First-principles data

At the HSE06 hybrid DFT level, a (10-1)-oriented AgMo3O6(PO4)2 surface in P2_1/m (O-terminated, with MoO3 beneath, from the bulk band edges) shows an E_vac − E_VBM of 7.20 eV.